Ca3Zn3Ga2 (Cmcm) / DFT-r2SCAN / PDOS(EF) of calcium 3d orbitals per eV per atom of Ca 0.52 / PDOS(EF) of zinc 3d orbitals per eV per atom of Zn 0.011 / PDOS(EF) of gallium 4s orbitals per eV per atom of Ga 0.030 / PDOS(EF) of gallium 4p orbitals per eV per atom of Ga 0.68
HfNPtTi2 (P4/mmm, tetragonal) / DFT-r2SCAN / unsigned quadrupole coupling constant (QCC) of Ti 51.0 MHz / maximum titanium nuclear quadrupole resonance (NQR) frequency 10.9 MHz / principal EFG component Vzz at the N site 0.25 ×10²¹ V/m² / quadrupole asymmetry parameter for nitrogen 0.00 / unsigned quadrupole coupling constant (QCC) of N 0.126 MHz / maximum nitrogen nuclear quadrupole resonance (NQR) frequency 0.094 MHz